First-principles data

the Au4Mn (110) surface (I4/m) (13.7 Å film) was studied in SevenNet-0 (machine-learned potential), where its surface energy γ equals 0.77 J/m^2. Within DFT-PBEsol, the (100) surface of Ga2AlAs3 (Imm2) (10.1 Å film) is found to have a surface energy γ of 0.74 J/m^2. the MoRu (11-20) surface (P-6m2) (5.5 Å film) was studied in PET-MAD-S 1.6 (machine-learned potential), where its surface energy γ equals 2.96 J/m^2. the GeMn3 (111) surface (Pm-3m) (10.4 Å film) was studied in PET-OMat-S (machine-learned potential), where its surface energy γ equals 1.69 J/m^2. the HfO4Zr (110) surface (I41/a) (3.6 Å film) was studied in DFT-PBEsol, where its surface energy γ equals 0.99 J/m^2. the AgCuSn (001) surface (I4/mmm) (19.2 Å film) was studied in DFT-PBE, where its surface energy γ equals 0.43 J/m^2. The (010) surface of FeCo2Pt3 (C2/m) (3.8 Å film) was studied in WC (remark: doubtful: it includes the strain energy of another functional's geometry), where its surface energy γ equals 2.67 J/m^2. The (010) surface of Sc2TiSiO7 (Cm) (8.7 Å film) was studied in DFT-PBEsol, where its surface energy γ equals 1.26 J/m^2.